rhombohedral TlOBr in #166 by vdW-DF3-opt2 → E<sub>exf</sub> per unit area 16.1 meV Å⁻²
rhombohedral Sr<sub>3</sub>Sb<sub>2</sub>Te<sub>2</sub>S<sub>4</sub> in #166 by r²SCAN+rVV10 → E<sub>exf</sub> per unit area 18.6 meV Å⁻²
orthorhombic Be(NH<sub>2</sub>)Br in #17 by r²SCAN+rVV10 → E<sub>exf</sub> per unit area 12.4 meV Å⁻²
trigonal lithium manganese ruthenium bromide LiMnRuBr<sub>6</sub> in #149 by r²SCAN+U+rVV10 → E<sub>exf</sub> per unit area 12.6 meV Å⁻²
monoclinic metaboric acid in #4 by r²SCAN+rVV10 → E<sub>exf</sub> per unit area 34.8 meV Å⁻²
rhombohedral TmBiPo<sub>3</sub> in #160 by optB86b-vdW (remark: 4f levels left out) → E<sub>exf</sub> per unit area 27.7 meV Å⁻², monolayer ionization potential 4.97 eV, calculated ΔE (lowest direct gap − fundamental gap, free-standing 1L) 0.00 eV, calculated ΔE<sub>g</sub> (free-standing 1L − bulk) 0.19 eV, vacuum level difference across the freestanding monolayer 1.08 eV
trigonal RhTeCl in #164 by r²SCAN+rVV10 → E<sub>exf</sub> per unit area 17.7 meV Å⁻²
NbS2Br2 in C2/m by r²SCAN+rVV10 → E<sub>exf</sub> per unit area 14.4 meV Å⁻²